Computed values

| compound | symmetry | system | method | remark | lattice thermal conductivity κL at 300 K in the mass-only approximation for defect scattering [W/m·K] | κ_lat at 300 K with the defect modeled as a pure force-constant perturbation [W/m·K] |
|---|---|---|---|---|---|---|
| 4H-SiC | P63mc | O on C's site, 4H polytype, hexagonal (h) C site, neutral, O relaxed off the site, 1e20 defects/cm³, averaged over directions | PBEsol (partly with r2SCAN force constants) + T-matrix and Boltzmann transport | the same calculation in r2SCAN missed its lab check; from a small supercell, whose images affect the defect strongly | 421 | 160 |